First-principles data

ScSn3 (space group P63/mmc, hexagonal), neutral Sc(Sn), 24-atom host supercell; DFT-PBEsol; mean outward shift of the defect site's first shell of neighbours: -0.035 Å; largest shift of a host atom: 0.314 Å
WSeTe (space group P-6m2, hexagonal), neutral Te(Se), -0.5% biaxial strain in the (0001) plane, 24-atom supercell; rev-vdW-DF2; mean outward shift of the defect site's first shell of neighbours: 0.049 Å; largest shift of a host atom: 0.050 Å
wurtzite GaN (space group P63mc), neutral N vacancy, 36-atom cell; DFT-PBEsol; mean outward shift of the defect site's first shell of neighbours: -0.058 Å; largest shift of a host atom: 0.060 Å
ZrCo2 (space group Fd-3m, cubic), neutral Co(Zr), 24-atom host supercell; DFT-PBEsol; mean outward shift of the defect site's first shell of neighbours: -0.061 Å; largest shift of a host atom: 0.224 Å
MgCdZnTe3 (space group P3m1, trigonal), neutral Zn(Cd), 24-atom host supercell; DFT (r2SCAN); mean outward shift of the defect site's first shell of neighbours: -0.139 Å; largest shift of a host atom: 0.151 Å
WMo (space group Cmme), neutral W vacancy, under -1.6% of biaxial strain in the (001) plane ({110} on the underlying cubic axes), 36-atom cell; DFT-PBEsol; mean outward shift of the defect site's first shell of neighbours: -0.021 Å; largest shift of a host atom: 0.033 Å
HfSnO4 (space group Cmmm), neutral Hf vacancy, 24-atom cell; DFT-PBE; mean outward shift of the defect site's first shell of neighbours: 0.161 Å; largest shift of a host atom: 0.188 Å
LiHgP (space group R3m, rhombohedral), neutral Va(P), +3% biaxial strain in the (111) plane, 24-atom supercell; DFT-PBE; mean outward shift of the defect site's first shell of neighbours: 0.027 Å; largest shift of a host atom: 0.523 Å
HfZrTi2O8 (space group P2), neutral Zr-on-Ti antisite (site 2 of 2), 24-atom cell; DFT (r2SCAN); mean outward shift of the defect site's first shell of neighbours: 0.094 Å; largest shift of a host atom: 0.152 Å
Mg6S3SeTe2 (space group Pmm2, orthorhombic), neutral S(Te) (site 2 of 2), 24-atom host supercell; DFT-PBEsol; mean outward shift of the defect site's first shell of neighbours: -0.249 Å; largest shift of a host atom: 0.259 Å
YPtIn (space group P31m, trigonal), neutral Va(Pt) (next to 3 In and 6 Y), 27-atom host supercell; DFT (r2SCAN); mean outward shift of the defect site's first shell of neighbours: 0.023 Å; largest shift of a host atom: 0.064 Å
Ta2NbC3 (space group I4/mmm, tetragonal), neutral Nb(Ta), 30-atom host supercell; DFT-PBE; mean outward shift of the defect site's first shell of neighbours: 0.015 Å; largest shift of a host atom: 0.020 Å
Co2Al5 (space group P63/mmc), neutral Al-on-Co antisite (6-fold site), 28-atom cell; DFT (r2SCAN); mean outward shift of the defect site's first shell of neighbours: 0.111 Å; largest shift of a host atom: 0.115 Å
Na3Li3Cl4I2 (space group P2/m), neutral Cl vacancy (site 2 of 2), 24-atom cell; DFT-PBEsol; mean outward shift of the defect site's first shell of neighbours: 0.037 Å; largest shift of a host atom: 0.181 Å
barium metatitanate (BaTiO3) (space group Pm, monoclinic), neutral Va(Ba), 30-atom host supercell; DFT-PBE; mean outward shift of the defect site's first shell of neighbours: 0.044 Å; largest shift of a host atom: 0.100 Å
ordered Cd0.75Hg0.25Se (space group R3m, rhombohedral), neutral Va(Hg), 32-atom host supercell; DFT-PBEsol; mean outward shift of the defect site's first shell of neighbours: -0.225 Å; largest shift of a host atom: 0.289 Å